According to DFT-PBE, tetragonal Sn₃Zn₂HgP₆ (P4̄m2) ((001) plane strained biaxially by -3%) has a strain along the (001) plane normal of 2.910 %.

According to DFT-PBEsol, tetragonal PbHgNa₂Li₄ (P4/mmm) ((001) plane strained biaxially by +0.8%) has a strain along the (001) plane normal of -0.543 %.